Computed values

formula & theory & equilibrium interfacial distance d0 [Å] \\
\hline
Bi(0001) deposited on LaGaO3(100) & r2SCAN+rVV10 & 2.61 \\
Ru(0001) deposited on MgO(110) & r2SCAN+rVV10 & 2.16 \\
Mo(110) on Sr-ended SrZrO3(010) (orthorhombic perovskite structure) & r2SCAN+rVV10 & 2.43 \\
CuPd(110) deposited on Nb2O5(111) & r2SCAN+rVV10 & 1.80 \\